DFT results

When Ba3 O1 S1 Se1 (space group P2_1/m) is calculated with r2SCAN+rVV10, the mean Bader charge (Ba) is 1.44 e, the mean Bader charge (O) is -1.41 e, the mean Bader charge (Se) is -1.47 e and the mean Bader charge (S) is -1.45 e.
When Al3 C3 Ti4 Y2 (space group C2/c) is calculated with r2SCAN, the mean Bader charge (Y) is 1.67 e, the mean Bader charge (Ti) is 1.45 e, the mean Bader charge (Al) is -0.99 e and the mean Bader charge (C) is -2.06 e.
When Mn1 N2 Ti1 (space group Pnma) is calculated with r2SCAN, the mean Bader charge (Mn) is 1.38 e, the mean Bader charge (Ti) is 1.96 e and the mean Bader charge (N) is -1.67 e.
When Au6 Sr5 (space group Cmmm) is calculated with r2SCAN, the mean Bader charge (Sr) is 1.39 e and the mean Bader charge (Au) is -1.16 e.
We ran r2SCAN on Ca1 La2 Zn2 (space group Cmcm) and found that its mean Bader charge (Ca) is 1.28 e, its mean Bader charge (La) is 0.62 e and its mean Bader charge (Zn) is -1.26 e.
We ran r2SCAN on Cu1 Rb3 Si4 (space group Pmmn) and found that its mean Bader charge (Rb) is 0.76 e, its mean Bader charge (Cu) is -0.28 e and its mean Bader charge (Si) is -0.50 e.
We ran r2SCAN on Fe2 Ni5 Pt2 (space group C2/m) and found that its mean Bader charge (Fe) is 0.50 e, its mean Bader charge (Ni) is 0.03 e and its mean Bader charge (Pt) is -0.57 e.
When Rh5 Zn3 (space group Cmmm) is calculated with r2SCAN, the mean Bader charge (Rh) is -0.29 e and the mean Bader charge (Zn) is 0.48 e.